DFT results

| Compound | Symmetry | System | Method | Remark | Magnetic moment [μB per atom] |
|---|---|---|---|---|---|
| NiEr2BaO5 | #71 | - | HSEsol | - | 0.89 |
| FeCuLuBaO5 | #99 | - | MVS | not the ground state | 0.54 |
| RhFe7Mn4Si4 | #215 | - | GGA-PBEsol | - | 0.81 |
| CdPdMnTi | #47 | under biaxial strain of -1.5% in the (010) plane | GGA-PBEsol | doubtful | 0.27 |
| RuMnCsO6 | #162 | - | HSE06 hybrid DFT | doubtful | 0.17 |
| MnB4 | #58 | under biaxial strain of +3% in the (100) plane | AM05 | - | 0.11 |
| HfZrVS6 | P3m1 | +2.25% shear strain between [11-20] and [1-100] | rev-vdW-DF2 | - | 0.11 |
| Au3Mo | #139 | - | MS-B86bl | - | 0.31 |
| FeRuBi2O6 | #8 | - | GGA-PBEsol | - | 0.49 |
| LaCmBr3Cl3 | #174 | - | r2SCAN+SOC | - | 0.86 |
| Sc2Ni9Ga | P4/mmm | -2.4% biaxial strain in the (001) plane | HSEsol | doubtful: the cells may be in different spin or electronic states, so their differences needn't come from the stated change | 0.21 |
| SnZnMn6N2 | #123 | - | HSE06 hybrid DFT | - | 2.21 |